Computed values

Ag3SeO4F [P-43m] was studied in HSE06, where its theoretical band gap equals 2.00 eV.
SnMgLa2 [Fm-3m] was studied in r2SCAN, where its theoretical band gap equals 0.00 eV.
CdLiAsS4 [I-4] was studied in HSE06, where its theoretical band gap equals 3.22 eV.
Within r2SCAN, YCu11Si [C2/m] is found to have a theoretical band gap of 0.00 eV.
Within HSE06, CsFeO4 [Pnma] is found to have a theoretical band gap of 1.75 eV.
zinc manganite [Fddd] was studied in HSE06, where its theoretical band gap equals 2.93 eV. Measurements on ZnMn2O4 (spinel, I41/amd) find a band gap of 1.7 eV (p-type).
PtBaAs2 [Cm] was studied in HSE06, where its theoretical band gap equals 0.00 eV.
Within r²SCAN+rVV10, C13H16N6O [P-1] is found to have a theoretical band gap of 3.35 eV.
Within r2SCAN, RhFe2Mn [I-4m2] is found to have a theoretical band gap of 0.00 eV.
KSe2Br4 [P1] was studied in r²SCAN+rVV10, where its theoretical band gap equals 1.86 eV.
BiCoHf3 [P2_1/m] was studied in r2SCAN, where its theoretical band gap equals 0.00 eV.
MoPa2O6 [I4/mmm] was studied in HSE06, where its theoretical band gap equals 0.60 eV.
Within HSE06, Mg6MnVO8 [P4/mmm] is found to have a theoretical band gap of 2.82 eV.
Within HSE06, Pd4GeSe8 [R-3m] is found to have a theoretical band gap of 0.00 eV.
CoMg30BiO32 [P4/mmm] was studied in HSE06, where its theoretical band gap equals 2.48 eV.
Within r²SCAN+rVV10, Nb2SeBr3 [C2/m] is found to have a theoretical band gap of 0.00 eV.
C5H6BiCl4N [Cc] was studied in HSE06, where its theoretical band gap equals 4.02 eV.
Within HSE06, ZnCuBaP2 [C2/m] is found to have a theoretical band gap of 0.00 eV.
Within r2SCAN, Cu2Eu [Imma] is found to have a theoretical band gap of 0.00 eV.
Within HSE06, SnGa10Ag2 [Fmmm] is found to have a theoretical band gap of 0.00 eV.
Within HSE06, OsCaNa2Cl8 [P2/m] is found to have a theoretical band gap of 1.88 eV.
CdIr2O6 [P-31m] was studied in HSE06, where its theoretical band gap equals 1.29 eV.
Within HSE06, InAu7Ge2 [I4/mmm] is found to have a theoretical band gap of 0.00 eV.
Within HSE06, HgSrF6 [R-3m] is found to have a theoretical band gap of 2.30 eV.